Calculated properties

crystal; space group; case; theory; remark; result; experiment
an adatom of Hf on free-standing monolayer 2H-MoS2; -; -; r²SCAN+rVV10 + spin-orbit coupling; "the same atoms are lower as another defect; such values missed their lab check"; "(+2/+1) thermodynamic transition level above the valence band edge -0.10 eV; (+2/+1) thermodynamic transition level below the conduction band edge 1.83 eV; (+2/+1) transition level referenced to vacuum -6.23 eV; (+1/0) thermodynamic transition level above the valence band edge 0.83 eV; (+1/0) thermodynamic transition level below the conduction band edge 0.90 eV; (+1/0) transition level referenced to vacuum -5.29 eV"; -
β-MoSi2; P6222; B on Si's site; DD-RSH-CAM + a hydrogenic model with r²SCAN's band mass; "an unsure finite-size correction; this method missed its lab check"; "(0/-1) thermodynamic transition level above the valence band edge 0.00 eV; (0/-1) thermodynamic transition level below the conduction band edge 0.36 eV"; -
interstitial W inside the layer in free-standing monolayer WS2 (2H) under 2% biaxial tension; -; -; rev-vdW-DF2; "the same atoms are lower as another defect; such values missed their lab check"; "(+1/0) thermodynamic transition level above the valence band edge -0.03 eV; (+1/0) thermodynamic transition level below the conduction band edge 1.48 eV; (+1/0) transition level referenced to vacuum -5.89 eV"; -
beta-silicon nitride; P63/m; Si_i center, spin magnetic moments of 1 and 0 μB in charge states -3 and -4, respectively, metastable in charge state -4; HSE06; an unsure charge correction; "(-3/-4) thermodynamic transition level above the valence band edge 5.54 eV; (-3/-4) thermodynamic transition level below the conduction band edge 0.23 eV"; -
monoclinic IGZO; P2/m; Os_Ga center, cation-ordered structure, total magnetic moment 2 μB for q = +1 and 3 μB for q = 0; DD-r²SCAN; -; "(+1/0) thermodynamic transition level above the valence band edge 3.22 eV; (+1/0) thermodynamic transition level below the conduction band edge 0.86 eV"; -
SH on Se's site in free-standing monolayer 2H-WSe2; -; -; HSE06; such values missed their lab check; "(+1/0) thermodynamic transition level above the valence band edge 1.25 eV; (+1/0) thermodynamic transition level below the conduction band edge 0.82 eV; (+1/0) transition level referenced to vacuum -4.22 eV; (0/-1) thermodynamic transition level above the valence band edge 2.22 eV; (0/-1) thermodynamic transition level below the conduction band edge -0.14 eV; (0/-1) transition level referenced to vacuum -3.26 eV"; -
α-aluminum oxide; R-3c; Zn_Al center, most favourable atomic arrangement for each defect charge; r2SCAN; not checked against measurements; "(+1/0) thermodynamic transition level above the valence band edge 0.24 eV; shift per unit pressure of the (+1/0) defect level measured from the valence band edge, ET − EV 0 meV/GPa; d[EC − ε(+1/0)]/dP 50 meV/GPa"; -
extra Ru atom in amorphous SiOₓ with x = 1.5; -; lowest-energy site per supercell, averaged over supercells; PBEsol on r²SCAN geometries; "not checked against measurements; the glass is a bond-switching model; inside a band"; (+2/+1) thermodynamic transition level above the valence band edge -0.41 eV; -
S-substitutional C in freestanding ML 1T-HfS2; -; -; dielectric-dependent range-separated hybrid r²SCAN; "one charge is never the lowest in HSE06 (negative U); such values missed their lab check"; "(-1/-2) thermodynamic transition level above the valence band edge 1.73 eV; (-1/-2) thermodynamic transition level below the conduction band edge 1.32 eV; (-1/-2) transition level referenced to vacuum -5.76 eV"; -
diamond cubic Si; Fd-3m; Ag on Si's site next to interstitial H, net spin 1 μB at charge -1 and 0 μB at charge -2; DD-r²SCAN; this level is far from its measurements; "(-1/-2) thermodynamic transition level above the valence band edge 1.14 eV; (-1/-2) thermodynamic transition level below the conduction band edge 0.01 eV"; -
4H-silicon carbide; P63mc; Mg_i center; DD-RSH-CAM + a hydrogenic model with r²SCAN's band mass; "a lower state may be missing; this method missed its lab check"; "(+2/+1) thermodynamic transition level above the valence band edge 3.15 eV; (+2/+1) thermodynamic transition level below the conduction band edge 0.19 eV; (+1/0) thermodynamic transition level above the valence band edge 3.29 eV; (+1/0) thermodynamic transition level below the conduction band edge 0.05 eV"; -
monoclinic hafnia; -; Na_Hf center, net magnetization 1 μB (q = -2), 0 μB (q = -3); HISS; "one charge is never the lowest (negative U); this method missed its lab check"; "(-2/-3) thermodynamic transition level above the valence band edge 1.93 eV; (-2/-3) thermodynamic transition level below the conduction band edge 4.65 eV"; -
zircon-type hafnium silicate; -; B_Si-V_O, most favourable atomic arrangement for each defect charge; HSE06; not checked against measurements; "(+2/+1) thermodynamic transition level above the valence band edge 0.15 eV; shift per unit pressure of the (+2/+1) defect level measured from the valence band edge, ET − EV -22 meV/GPa; d[EC − ε(+2/+1)]/dP 47 meV/GPa"; -
ferroelectric orthorhombic zirconium dioxide; -; C_Zr center; G0W0 from r²SCAN + r²SCAN relaxation energies; "the host's gap may be too narrow; the carriers probably lie mostly on the host's atoms; not converged with the cell's size; not checked against measurements"; (0/-2) thermodynamic transition level above the valence band edge 4.21 eV; -
diamond (carbon); -; Cu_C center, most favourable atomic arrangement for each defect charge; DD-r²SCAN; -; "(-1/-2) thermodynamic transition level above the valence band edge 4.20 eV; shift per unit pressure of the (-1/-2) defect level measured from the valence band edge, ET − EV 3 meV/GPa; d[EC − ε(-1/-2)]/dP 2 meV/GPa"; -
2H-molybdenum diselenide; P63/mmc; Ru_i center; DD-RSH-CAM; "a lower state may be missing; less sure for a partly filled d or f shell; a charge may not be stable; this method missed its lab check"; "(0/-1) thermodynamic transition level above the valence band edge 1.01 eV; (0/-1) thermodynamic transition level below the conduction band edge 0.37 eV; (-1/-2) thermodynamic transition level above the valence band edge 1.22 eV; (-1/-2) thermodynamic transition level below the conduction band edge 0.16 eV"; -
quartz (silica); P3221; F_O-F_O, most favourable atomic arrangement for each defect charge; DD-r²SCAN; "the pair may not be bound; its two charges lie on unlike sites or axes; not checked against measurements"; "(0/-2) thermodynamic transition level above the valence band edge 9.04 eV; shift per unit pressure of the (0/-2) defect level measured from the valence band edge, ET − EV -42 meV/GPa; d[EC − ε(0/-2)]/dP 171 meV/GPa"; -
an extra Ga atom in hydrogenated amorphous carbon (a-C:H) with 36% H; -; mean over cells' lowest sites; r2SCAN; "not checked against measurements; the glass is a bond-switching model; charge or spin leaves the guest in some cells"; (+1/0) thermodynamic transition level above the valence band edge 0.48 eV; -
an adatom of Sb on free-standing monolayer 1T-SnSe2; -; -; dielectric-dependent range-separated hybrid r²SCAN; "a shallow level, mostly set by the cell's size; depends on the cell's size; such values missed their lab check"; "(+1/0) thermodynamic transition level above the valence band edge 1.60 eV; (+1/0) thermodynamic transition level below the conduction band edge 0.76 eV; (+1/0) transition level referenced to vacuum -5.45 eV"; -
indium phosphide; -; Zn_i center; HSE06; "a lower state may be missing; this method missed its lab check"; "(+2/+1) thermodynamic transition level above the valence band edge 1.26 eV; (+2/+1) thermodynamic transition level below the conduction band edge 0.16 eV"; -
rhombohedral BTO; -; Cu_Ti center; G0W0 from r²SCAN + r²SCAN relaxation energies; "less sure for a partly filled d or f shell; the host's gap is unsure; a doubtful quasiparticle; not converged with the cell's size; not checked against measurements"; (-2/-3) thermodynamic transition level above the valence band edge 3.62 eV; -
cubic Y2O3; Ia-3; Ce on Y's site, on the 8a site with 6 O neighbours at a mean 2.28 Å; DD-RSH-CAM; "less sure for a partly filled d or f shell; the host's gap may be too wide; not checked against measurements"; "(+1/0) thermodynamic transition level above the valence band edge 4.14 eV; (+1/0) thermodynamic transition level below the conduction band edge 2.94 eV"; -
wurtzite GaN; P63mc; Zn on Ga's site; DD-RSH-CAM; this method missed its lab check; "(0/-1) thermodynamic transition level above the valence band edge 0.68 eV; (0/-1) thermodynamic transition level below the conduction band edge 2.96 eV"; GaN (P63mc): defect level above the valence band 1.72 eV (for Zn, acceptor, one of four Zn-related levels), defect level above the valence band 0.65 eV (for Zn, acceptor, one of five Zn levels)
gallium arsenide; -; Si_Ga-V_As, spin magnetic moments of 0 and 1 μB in charge states +2 and +1, respectively, metastable in charge state +2; DD-r²SCAN; "one charge is never the lowest (negative U); the pair isn't bound at some charges"; "(+2/+1) thermodynamic transition level above the valence band edge 0.63 eV; (+2/+1) thermodynamic transition level below the conduction band edge 0.72 eV"; -
indium arsenide; -; Cu_i center; r²SCAN+rVV10 with HSE06 band edges + a hydrogenic model with r²SCAN's band mass; "a lower state may be missing; spin-orbit coupling matters here, and is left out; less sure for a partly filled d or f shell; this method missed its lab check"; "(+1/0) thermodynamic transition level above the valence band edge 0.42 eV; (+1/0) thermodynamic transition level below the conduction band edge 0.00 eV"; -
2H-molybdenum ditelluride; P63/mmc; Bi_Te center; DD-RSH-CAM; "spin-orbit coupling matters here, and is left out; may be too deep; this method missed its lab check"; "(0/-1) thermodynamic transition level above the valence band edge 0.19 eV; (0/-1) thermodynamic transition level below the conduction band edge 0.95 eV"; -
O on S's site in free-standing monolayer SnS (puckered); -; -; HSE06; "the defect holds the carrier little better than the perfect sheet does; the carrier is lower when delocalised; one charge is never the lowest in HSE06 (negative U); such values missed their lab check"; "(0/-1) thermodynamic transition level above the valence band edge 2.42 eV; (0/-1) thermodynamic transition level below the conduction band edge -0.19 eV; (0/-1) transition level referenced to vacuum -2.79 eV"; -
h-boron nitride; -; W_B center; r²SCAN+rVV10 with HSE06 band edges; "spin-orbit coupling matters here, and is left out; less sure for a partly filled d or f shell; a charge may not be stable; the host's gap may be too narrow"; "(-1/-2) thermodynamic transition level above the valence band edge 5.44 eV; (-1/-2) thermodynamic transition level below the conduction band edge 0.08 eV"; -
zinc-blende SiGe; F-43m; Cd on Si's site, an ordered alloy, in its lowest form at each charge; HSE06; "the spin is unsure; not checked against measurements"; "(0/-1) thermodynamic transition level above the valence band edge 0.29 eV; shift per unit pressure of the (0/-1) defect level measured from the valence band edge, ET − EV -2 meV/GPa; d[EC − ε(0/-1)]/dP -16 meV/GPa"; -
cubic STO; Pm-3m; Ta_i center; DD-RSH-CAM; "a lower state may be missing; spin-orbit coupling matters here, and is left out; less sure for a partly filled d or f shell; a charge may not be stable; this method missed its lab check"; "(+4/+3) thermodynamic transition level above the valence band edge 3.87 eV; (+4/+3) thermodynamic transition level below the conduction band edge 0.40 eV"; -